r2SCAN meta-GGA run on Li3NiCu5Ge3 (space group P3m1), element: Li finished: binding energy of the most weakly bound Li atom = 0.39 eV, potential vs. Li metal for removing the least tightly bound Li atom = 0.39 V, effective volume of the most weakly bound Li atom = -3.6 Å3, net magnetic moment of the cell with one Li atom removed relative to the pristine cell = 0.00 μB
r2SCAN meta-GGA run on Sn2Li9Si (space group Pm), element: Li finished: binding energy of the most weakly bound Li atom = 0.62 eV, potential vs. Li metal for removing the least tightly bound Li atom = 0.62 V, effective volume of the most weakly bound Li atom = -0.2 Å3, net magnetic moment of the cell with one Li atom removed relative to the pristine cell = 0.00 μB
r2SCAN meta-GGA run on lithium orthoplumbate (space group Cmcm), element: Li finished: binding energy of the most weakly bound Li atom = 4.87 eV, potential vs. Li metal for removing the least tightly bound Li atom = 4.87 V, effective volume of the most weakly bound Li atom = -3.0 Å3, net magnetic moment of the cell with one Li atom removed relative to the pristine cell = 1 μB
r2SCAN meta-GGA run on Li2GdAu4 (space group I4/mmm), element: Li finished: binding energy of the most weakly bound Li atom = 1.12 eV, potential vs. Li metal for removing the least tightly bound Li atom = 1.12 V, effective volume of the most weakly bound Li atom = 1.3 Å3, net magnetic moment of the cell with one Li atom removed relative to the pristine cell = -0.01 μB